First-principles data

crystal	space group	case	functional	remark	F diffusion activation energy Ea (1% of F sites vacant, MD with a DFT-corrected MLIP) [eV]
BaLaF5	C2/c	element: F, temperature: 800, vacancies: 1	PET-MAD corrected by r²SCAN+U, by classical dynamics	from a line fitted to a curved Arrhenius plot	0.59